Computed values

compound  space group  case  functional  remark  result
W(110) surface reaction step AlH₃Cl(s) + WO₂Cl(s) → WHO₂Cl(s) + AlH₂Cl(s), with (s) denoting an adsorbed surface species  -  -  optB88-vdW//rev-vdW-DF2  this method puts whole depositions too far uphill  energy change of the surface reaction, each species adsorbed on its own 0.27 eV
post-reactive complex for SiH₂Cl₂ + Al(CH₃)₃ → SiHCl₂CH₃ + AlH(CH₃)₂ (ligand exchange, gas phase)  -  singlet  PW6B95-D3(BJ)//ωB97X-D3(BJ)  not checked against measurements  298 K enthalpy referenced to the isolated reactants -49.7 kJ/mol
interstitial O in amorphous In-Ga-Zn oxide (In:Ga:Zn = 4:1:1)  -  at a site where it rests at charge 0 as a peroxide ion, with O bonded to In at 2.10 Å, In at 2.37 Å, and O bonded to In at 2.23 Å, In at 2.28 Å, Fermi level at the conduction band minimum, against ½O2  HSE06  a learned potential made the glass; not checked against measurements, and a related check on crystals missed; one site in one model  formation energy of the defect in the 0 charge state 0.59 eV; formation energy of the defect in the -2 charge state -1.26 eV
diamond cubic Si  Fd3̄m, No. 227  Si-B pair (Siᵢ–B(Si)), charge 0, spin 1/2, about Cs symmetry, nucleus: Si with 4 Si at 2.34 to 2.35 Å, 3.48 Å from the atom with the most spin, mean of 2 alike  DD-PBE0 on HSE06 geometries  this charge is never the stable one; the isotropic part lacks core polarization  isotropic ²⁹Si hyperfine parameter A_iso -23.9 MHz; A_dip(²⁹Si) (A∥ = A_iso + 2A_dip) -3.00 MHz
regular network Ga-O bond near the interface of a-InGaZnO₄ with an a-Al₂O₃ overlayer  -  2.3 Å into the amorphous InGaZnO4 from interface 1, total charge 0, reaction: among the atoms of Ga-O + H2, a step that breaks Ga-O, In-O, In-O, In-O, Zn-O, Zn-O, Zn-O, O-Al and H-H and forms In-O, In-O, Zn-O, Zn-H, Zn-O, O-H and O-Al  r²SCAN  one path at one site in one model; a more direct path may be much lower; may include a change elsewhere in the stack; only H's modes are counted; not checked against measurements  ZPE(TS) − ZPE(initial state), H isotope -0.065 eV; ZPE(TS) − ZPE(initial state), D isotope -0.046 eV; zero-point energy correction to the reverse barrier for hydrogen -0.118 eV; ΔZPE of the reverse barrier with deuterium -0.084 eV; zero-point energy of the products minus that of the reactants, with hydrogen 0.053 eV; ZPE correction to the reaction energy (D) 0.038 eV
amorphous SiO₂ with 4.1×10¹⁴ OH/cm²  -  reaction O-H* + AlMe2(OiPr) → O-AlMe(OiPr)* + CH4 (AlMe2(OiPr) = isopropoxodimethylaluminium) at a full inhibitor layer of bis(dimethylamino)dimethylsilane (bound by SiMe2(NMe2)2 + H* → SiC4H12N* + C2H7N; 2.1 per nm²), less one molecule per cell,, 1.45 nm² cell  r2SCAN+rVV10  not checked against measurements; one patch of a glass that a learned potential made; the reference layer relaxed to a lower form; the slab has a lower form  ETS − E(separated reactants) -0.46 eV; activation barrier from the adsorbed state 1.16 eV; inhibitor-induced shift in transition-state energy (inhibited minus uninhibited surface, each at its best site) 0.76 eV; reaction energy before product desorption, relative to the separated reactants -1.91 eV; reaction energy from the separated reactants to the separated products -1.78 eV
gas-phase dissociative ionization e⁻ + SnH2(vinyl) → SnH(vinyl) + H⁺ + 2 e⁻  -  -  PBE0-D3(BJ)//ωB97X-D3(BJ)  not checked against measurements  minimum energy thermochemically required for the reaction at 0 K 15.56 eV
HfO2/SiO2 on Si(110)  -  mean line of the regular Hf atoms inside the amorphous HfO2 in a stack  PBEsol ΔSCF on HSE06 geometries  one small model of the interface  difference of the Hf 4f binding energy from that of gaseous HfF4 (the solid's counted from the valence band maximum of Si, and the gas's from the vacuum level) -8.36 eV
gaseous CF3OCHF2⁺  -  doublet, cation of: difluoromethyl trifluoromethyl ether  ωB97X-D3(BJ)  the ion is at best metastable  maximum Hirshfeld spin population ρs(F) 0.03; Hirshfeld group spin population ρ_spin(CH) 0.21; Hirshfeld spin density on O 0.69; Hirshfeld Nα − Nβ for the C atom bearing no H 0.01
amorphous HfO₂ with 6.7×10¹⁴ OH/cm²  -  reaction [C4H12NSi]* + Ru(tmm)(CO)3 → [C4H12NSi]Ru(tmm)(CO)2* + CO (Ru(tmm)(CO)3 = tricarbonyl(trimethylenemethane)ruthenium) at a full inhibitor layer of bis(dimethylamino)dimethylsilane (bound by SiMe2(NMe2)2 + H* → SiC4H12N* + C2H7N; 1.7 per nm²), 1.19 nm² cell, gas at 10 Pa  transition-state theory on ωB97M-V//r2SCAN+rVV10  not checked against measurements; an unconfirmed saddle; one patch of a glass that a learned potential made; with estimated vibrations  log10 of the net rate per site in s⁻¹ at 150 °C, ignoring competing reactions -16.1; log10 of the net rate per site in s⁻¹ at 250 °C, ignoring competing reactions -13.1; log10 of the net rate per site in s⁻¹ at 350 °C, ignoring competing reactions -11.1
cyclo[CH2CH2CH2CH2CH] adsorbed on N-terminated ε-TaN(10-11)  -  -  optB88-vdW//rev-vdW-DF2  the same calculation in rev-vdW-DF2 missed its lab check  formation energy (reference species: CH₄(g), H₂(g)) 2.57 eV
reaction AlCl(AsH₃)(g) → AlCl(g) + AsH₃(g)  -  -  r2SCAN-D4//ωB97X-D3(BJ)  not checked against measurements  energy required to break the bond at T = 0 K 0.09 eV